First-principles data

According to DFT-HSE06, Mg2PdPtH8 (C2/m) has a theoretical band gap of 0.00 eV. According to HISS, ordered ZnSn0.5Si0.5As2 (I-42m) (biaxial ε∥ = -0.8%, (001) plane) has a theoretical band gap of 1.14 eV. According to r2SCAN+D3(BJ), Ti3Sn2S5Se5 (P3m1) (remark: without LO-TO splitting) has a highest phonon wavenumber at q = 0 (without LO–TO splitting) of 357 cm-1. At the PBEsol+D3(BJ) level, Li2TlGaTe4 (I-4) (under uniaxial strain of -1% in the [001] direction) shows an average volume per atom of 29.7 A^3/atom. According to DFT (LDA), NbRuCuAl (F-43m) (remark: without LO-TO splitting) has a highest phonon wavenumber at q = 0 (without LO–TO splitting) of 291 cm-1. At the DFT-HSE06 level, Ga2AlAsSb2 (I-4m2) shows an average volume per atom of 21.6 A^3/atom. According to WC, BaAgBi (P63/mmc) (remark: without LO-TO splitting) has a highest phonon wavenumber at q = 0 (without LO–TO splitting) of 138 cm-1. According to LDA+U, CdZrSeO6 (P312) has an electron effective mass of 0.35 m_0. At the PET-MAD-S 1.6 (machine-learned potential) level, ordered Cd0.2Zn0.8Te (I-4m2) shows an average lattice thermal conductivity at 300 K of 8.671 W m⁻¹ K⁻¹, a basal-plane (⊥ c) lattice thermal conductivity at T = 300 K of 10.17 W m⁻¹ K⁻¹ and an average κL at 300 K (isotopically pure) of 8.913 W m⁻¹ K⁻¹. At the PBEsol+D3(BJ) level, Mg4STe3 (Cm) (+1% biaxial strain in the (001) plane) shows a theoretical lowest direct bandgap of 1.885 eV. According to BEEF-vdW, ordered Sn0.5Ge2.5N4 (F-43m) (biaxial ε∥ = +0.8%, (001) plane) has an average volume per atom of 11.0 A^3/atom. At the DFT-HSE06 level, ordered In0.25Al0.75P0.5Sb0.5 (R3m) (biaxial ε∥ = +1%, (0001) plane) shows an a-axis lattice constant of 4.235 angstrom, a cell length c of 40.81 angstrom, a mass density of 3.940 g/cm³, an average nearest-neighbor distance of 2.490 angstrom, a minimum first-shell coordination distance d_min of Al of 2.359 angstrom and a longest Al bond length in the first coordination shell of 2.657 angstrom. According to DFT-r2SCAN, LaInS2 (Pmma) has a lowest optical-branch frequency at the BZ center (negative for an imaginary mode) of -85.71 cm-1. According to rSCAN, MoPt (P4/nmm) has an average volume per atom of 15.4 A^3/atom. According to DFT-HSE06, Lu2PdAg (P4/mmm) (in the Sc2PdAg lattice) has a theoretical band gap of 0.00 eV. According to GAM, ordered Hg0.2Zn0.8S0.2Se0.8 (R3m) has an average volume per atom of 25.4 A^3/atom.